Computed values

amorphous oxide of Ga and Zn in the atomic ratio 2:1, Ga atom (neighbours O at 1.89, 1.89, 1.99, 2.04 and 2.06 Å; nearest metal Ga at 2.82 Å; 2.1 Å from the defect) at an O vacancy with one H 3.0 Å away (charge 0; as H on metal; the missing O was bonded to 2 Ga and 2 Zn; the metals nearest to the vacant site are Ga at 1.9 Å, Zn at 2.1 Å, Ga at 2.1 Å, Zn at 3.2 Å and Ga at 3.2 Å); HSE06 on r2SCAN geometries (remark: not checked against measurements; a learned potential made the glass; this method's Ga and In couplings were 30 to 70% too small in two measured radicals; the isotropic part lacks core polarization; this form is never the stable one in HSE06); isotropic ⁶⁹Ga hyperfine coupling 60.1 MHz; principal ⁶⁹Ga hyperfine value (smallest in size) 55.3 MHz; principal ⁶⁹Ga hyperfine value (middle in size) 56.0 MHz; principal ⁶⁹Ga hyperfine value (largest in size) 68.9 MHz
amorphous In-Ga-Zn oxide (In:Ga:Zn = 4:1:1), metal with the most spin at an O vacancy holding one H (charge 0; with one electron trapped on metals); r²SCAN (remark: not checked against measurements; a learned potential made the glass; this method's Ga and In couplings were 30 to 70% too small in two measured radicals; the isotropic part lacks core polarization; such forms are almost never the stable ones; most sites may ionize in a larger cell; some sites aren't minima in HSE06; some sites ionize in HSE06; some sites have a separate and much higher structure than the next lower charge's); isotropic ⁶⁹Ga hyperfine coupling (mean over 5 sites where that is Ga) 1390 MHz; isotropic ⁶⁹Ga hyperfine coupling (lowest of 5 sites where that is Ga) 964 MHz; isotropic ⁶⁹Ga hyperfine coupling (highest of 5 sites where that is Ga) 2039 MHz; scatter (1σ) of the isotropic ⁶⁹Ga hyperfine coupling (over 5 sites where that is Ga) 501 MHz